{"compound": "V₂Se₈I", "space_group": "No. 97", "system": "uniaxial [110] strain of +1.5%", "method": "PBEsol", "remark": "doubtful: the gap is so narrow that the bands may be crossed or inverted", "theoretical energy band gap [eV]": 0.1}
{"compound": "B1 InN", "system": "cell parameters taken from ZrN", "method": "PBEsol+SOC", "theoretical energy band gap [eV]": 0.3, "experiment": "unstrained InN (P63mc): band gap 0.7 eV (300 K, direct)"}